amorphous oxide with a metal composition of In:Ga:Zn = 5:1:6, O atom (bonded to 1 In and 2 Zn; 3.37 Å from the defect) at an O vacancy holding two H (charge 0; as two H on metals; the missing O was bonded to 1 In and 2 Zn; nearest metals Zn at 1.9 Å, In at 2.1 Å, Zn at 2.1 Å, Zn at 2.8 Å and Zn at 3.0 Å); DFT-r2SCAN (remark: such values missed their lab check; a learned potential made the glass; includes a lasting rearrangement of the glass); oxygen-17 quadrupolar coupling C_Q 4.18 MHz; electric field gradient asymmetry parameter 0.66
clean Ru(0001) surface, band of the symmetric Ru-O stretch of O bonded to three Ru (one mode per cell) at the reacting site after the step OMe* → O* + CH3* (earlier: OMe is adsorbed alone), 1.0 nm² cell; rev-vdW-DF2 (remark: such values missed their lab check in r2SCAN+rVV10; the product may have lower forms); harmonic vibrational wavenumber ν̃ 508 cm-1